First-principles data

crystal, symmetry, system, theory, result
C3Mo4N3Ta2, "P3m1, trigonal", -, MACE-MPA-0 (machine-learned potential), minimum optical phonon frequency ω_min at the Γ point (imaginary modes negative) -62.68 cm⁻¹
Ga4InP3Sb2, "R3m, rhombohedral", -1.5% isotropic strain within the (0001) plane, DFT-PBEsol, minimum optical phonon frequency ω_min at the Γ point (imaginary modes negative) 35.27 cm⁻¹
TiSTe, P-3m1, -4.5% biaxial strain in the (0001) plane, rVV10, minimum optical phonon frequency ω_min at the Γ point (imaginary modes negative) 31.52 cm⁻¹
HNaTeZn, "R-3m, rhombohedral", -, DFT-PBEsol, minimum optical phonon frequency ω_min at the Γ point (imaginary modes negative) 39.06 cm⁻¹; average high-frequency dielectric constant 6.122; mean long-wavelength refractive index 2.474; signed birefringence (nε − nω) -0.440